Simulation summary

crystal & case & method & remark & result \\
\hline
SiH$_{2}$I$_{2}$* on Ni/Si-terminated NiSi(111) bearing 1.3 pre-adsorbed N,N′-diisopropylacetamidinate (iPr-amd) ligands per nm² & 1.54 nm² cell, iPr-amd: N,N'-diisopropylacetamidinate & RPBE//rev-vdW-DF2 & the same calculation in rev-vdW-DF2 missed its lab check on clean surfaces; an adsorbed state may be short-lived & E$_{ad}$ (negative = bound) 0.36 eV \\
SiH3Cl adsorbed on Si-terminated NbSi2(10-12) precovered with 6.5 Br per nm² & 1.53 nm² cell & rev-vdW-DF2 & this method missed its lab check on clean surfaces; the surface itself rearranges & E$_{ad}$ (negative = bound) -0.29 eV \\
Ir(acac)(CO)$_{2}$ coadsorbed with preadsorbed O (7.7 per nm²) on Ir(211) & 1.82 nm² cell, acac: acetylacetonate & rev-vdW-DF2 & this method missed its lab check on clean surfaces; an adsorbed state may be short-lived; it may split as it lands & E$_{ad}$ (negative = bound) -1.34 eV; adsorption energy relative to that on the clean surface (positive = destabilized) 3.02 eV \\
ZrCl4 adsorbed on bare GaP(110) & coverage 0.80 per nm², intact & r2SCAN+rVV10 & this method missed its lab check & energy of adsorption, negative when adsorption is favorable -1.52 eV \\
MoO2Cl2 adsorbed on Mo(110) precovered with 10.7 CO per nm² & 1.12 nm² cell & RPBE//rev-vdW-DF2 & the same calculation in rev-vdW-DF2 missed its lab check on clean surfaces; it may split as it lands & E$_{ad}$ (negative = bound) 1.99 eV; adsorption energy relative to that on the clean surface (positive = destabilized) 4.87 eV \\
Si-terminated HfSi(210) slab with SiBr$_{3}$Cl adsorbed (bulk axes b < c < a) & - & rev-vdW-DF2 & this method missed its lab check & E$_{ad}$ (negative = bound) -0.88 eV; formation energy relative to HCl(g), SiH$_{4}$(g), HBr(g) and H$_{2}$(g) -3.91 eV \\
GaMe3 adsorbed on Pt(111), with a quarter layer of O in fcc hollows (2×2) & coverage 0.94 per nm², intact & r2SCAN+rVV10 & not checked against measurements; at best metastable, as a reacted form is lower in r2SCAN+rVV10 & energy of adsorption, negative when adsorption is favorable -1.05 eV \\
TaCl$_{5}$ on clean GaAs(110) & coverage 0.74 per nm², intact & HSE06-D3//r2SCAN+rVV10 & the same calculation in r2SCAN+rVV10 missed its lab check & energy of adsorption, negative when adsorption is favorable -1.89 eV \\
XeF$_{2}$ adsorbed on bare wurtzite-phase ZnO(10$\bar{1}$0) & coverage 0.75 per nm², intact & RPBE-D3//r2SCAN+rVV10 & not checked against measurements; at best metastable, as a reacted form is lower in r2SCAN+rVV10 & energy of adsorption, negative when adsorption is favorable -0.64 eV \\
(EtCp)2Ru/Rh(111), bare surface & coverage 1.01 per nm², intact & r2SCAN+rVV10 & this method missed its lab check; partly dissociated, with a bond stretched by over 18% & energy of adsorption, negative when adsorption is favorable -2.82 eV \\
Ru(acac)2(CO)2 adsorbed on Al-terminated RuAl(100) precovered with 2.5 CH3 per nm² & 1.61 nm² cell, acac: acetylacetonate & RPBE//rev-vdW-DF2 & the same calculation in rev-vdW-DF2 missed its lab check on clean surfaces & E$_{ad}$ (negative = bound) -1.70 eV; adsorption energy relative to that on the clean surface (positive = destabilized) 0.50 eV \\
CH$_{3}$ adsorbate on delta-Ni$_{2}$Si(100) indexed with b < a < c, Ni termination, precovered with Si at 13.4 nm⁻² & 1.05 nm² cell & optB88-vdW//rev-vdW-DF2 & the same calculation in rev-vdW-DF2 missed its lab check on clean surfaces; the surface itself rearranges & E$_{ad}$ (negative = bound) -2.93 eV; adsorption energy relative to that on the clean surface (positive = destabilized) -0.82 eV \\